PBE run on h-boron nitride [P63/mmc] (remark: doubtful) finished: hole effective mass (harmonic mean over directions) = 0.936 m0